Computed values

InGa3BP5 (R3m), (11-20) surface, 3.8 Å film / PBEsol / theoretical smallest direct gap 1.609 eV
Nb2IrSi2 (#12), neutral iridium-site vacancy, 30-site supercell / HSE06 / density of states within about 0.4 eV of the Fermi level 0.347 states/eV per atom
SrCaGe4O10 (#1) / PBEsol / mean electron effective mass 0.33 m_e
Hg7Se2Te5 (#8), antimony-on-selenium substitution (site 1 of 2), 1 of 6 replaced / r2SCAN / lattice constant a 7.940 Å / lattice constant b 4.577 Å / mean distance from the doped site to its 4 nearest neighbours 2.734 Å / change in volume per atom 0.499 %